r2SCAN gives Cs2PbZn2S4 (C2/m) (+0.8% equibiaxial strain in (001)) an electron effective mass of 0.50 m_e.
PBEsol gives NaAg2VS3Se (Cm) a mean distance from the Na site to its 4 nearest neighbours of 2.799 Å.